Simulation summary

SrBi3 in Pm-3m was studied in r2SCAN, where its shear modulus equals 13 GPa and its Young's modulus equals 36 GPa.